DFT results

α-cristobalite SiO2(101) surface with 4.9 single silanol groups per nm², band of the O-H stretch of weakly hydrogen-bonded OH bonded to Si (the higher in wavenumber of 2 such; 2 modes per cell) at the reacting site before the step O-SiMe3* + HfCl4 → O-HfCl3* + SiMe3Cl (earlier: SiMe3(NMe2) binds at O-H and loses NMe2 as HNMe2), 1.6 nm² cell; DFT-PBEsol; mean internuclear distance r of the bonds taking part in the stretch: 0.980 angstrom